formula	system	theory	remark	incorporation energy of ½Cl2 into the O vacancy (initial charge 0, final charge +1, Fermi energy at the CBM, negative if exothermic) [eV]	incorporation energy of ½Cl2 into the O vacancy (initial charge +2, final charge +1, Fermi energy at the CBM, negative if exothermic) [eV]
Cl on O's site in amorphous InGaZnO4 of low density (5.53 g/cm³)	mean over sites	HISS	a learned potential made the glass; not checked against measurements; the sites that gave a value needn't be typical	-1.66	-2.52
Cl_O defect in a-In-Ga-Zn-O with a cation ratio of In:Ga:Zn = 10:1:1	O site, d(In–O) = 2.01, 2.12, 2.14 Å in the defect-free cell	HISS	a learned potential made the glass; not checked against measurements; one site in one model	-1.39	-2.43
chlorine substituting for oxygen in amorphous gallium zinc oxide with Ga:Zn = 1:5	oxygen site, original nearest neighbors: Ga 1.82 Å, Zn 1.94 Å, Zn 2.07 Å, Zn 2.11 Å	HISS	a learned potential made the glass; not checked against measurements; one site in one model	-0.96	-2.45